Computed values

crystal, symmetry, functional, "largest harvesting figure e31,f²/ε [GPa]", hydrostatic piezoelectric coefficient [pC/N], largest piezoelectric shear coefficient [pC/N], largest coupling of a shear thickness vibration [%]
Gd2MoO6, C2/c, a symmetry test for piezoelectricity, 0.0, 0.0, 0.0, 0.0
YMoO3 (yttrium molybdenum oxide), Pnma, a symmetry test for piezoelectricity, 0.0, 0.0, 0.0, 0.0